Within r2SCAN+rVV10, platinum(IV) sulfide (space group R-3m, no. 166) is found to have an elastic modulus c11 of 179 GPa, an elastic modulus c12 of 57.5 GPa, an elastic modulus c13 of 16.3 GPa, an elastic modulus c33 of 35.9 GPa, an elastic modulus c44 of 9.1 GPa and an elastic modulus c14 of -1.8 GPa. Within r2SCAN meta-GGA, eta-carbide W6Ni6C is found to have an elastic modulus c11 of 533 GPa, an elastic modulus c12 of 205 GPa and an elastic modulus c44 of 141 GPa. Within r2SCAN meta-GGA, Ti2FeCoIr2Al2 (space group P-4m2) is found to have an elastic modulus c11 of 398 GPa, an elastic modulus c12 of 112 GPa, an elastic modulus c13 of 149 GPa, an elastic modulus c33 of 360 GPa, an elastic modulus c44 of 144 GPa and an elastic modulus c66 of 105 GPa. ZnGeAsP (space group Cc, no. 9) was studied in r2SCAN meta-GGA, where its elastic modulus c44 equals 63.9 GPa, its elastic modulus c55 equals 64.0 GPa, its elastic modulus c66 equals 35.0 GPa, its elastic modulus c15 equals -0.5 GPa, its elastic modulus c25 equals 0.9 GPa and its elastic modulus c35 equals -0.6 GPa. Within r2SCAN meta-GGA, Sr3Si5 (space group Cmcm, no. 63) is found to have an elastic modulus c44 of 30.5 GPa, an elastic modulus c55 of 35.9 GPa and an elastic modulus c66 of 31.3 GPa. Ba4PtO (space group Cmcm, no. 63) was studied in r2SCAN meta-GGA, where its elastic modulus c11 equals 36.0 GPa, its elastic modulus c12 equals 12.5 GPa, its elastic modulus c13 equals 10.9 GPa, its elastic modulus c22 equals 17.2 GPa, its elastic modulus c23 equals 11.5 GPa and its elastic modulus c33 equals 27.8 GPa. Within r2SCAN meta-GGA, Sc3NiC4 (space group Immm, no. 71) is found to have an elastic modulus c44 of 133 GPa, an elastic modulus c55 of 122 GPa and an elastic modulus c66 of 136 GPa. Within r2SCAN+U, Sr4CoMn2O9 (space group P1) is found to have an elastic modulus c24 of 1.5 GPa, an elastic modulus c25 of 4.8 GPa, an elastic modulus c26 of -1.6 GPa, an elastic modulus c34 of 0.0 GPa, an elastic modulus c35 of -5.1 GPa and an elastic modulus c36 of 0.6 GPa.